Calculated properties

With r2SCAN meta-GGA, we obtain for ScNbRh2 [P4/mmm, #123] an electronic DOS at the Fermi energy of 0.76 per eV per atom. With r2SCAN meta-GGA, we obtain for HfVW [Imma, #74] an electronic DOS at the Fermi energy of 1.33 per eV per atom.